DFT results

formula & space group & case & method & remark & result \\
\hline
wurtzite InN & P63mc & +2.4% biaxial strain in the (0001) plane & PBE & - & lowest Γ-point phonon frequency excluding acoustic modes (imaginary reported as negative) 87.62 cm^-1 \\
AlCoMnNb & F$\bar{4}$3m, cubic & - & WC & without LO-TO splitting & highest optical phonon frequency at Γ 339 cm^-1 \\
CuAu-I ordered GaInAs$_2$ & - & - & PBE+D3(BJ) & - & volume 25.8 Å3/atom \\
PtCoSi$_2$ & Pmc2$_1$, orthorhombic & - & PBEsol & - & volume 13.1 Å3/atom \\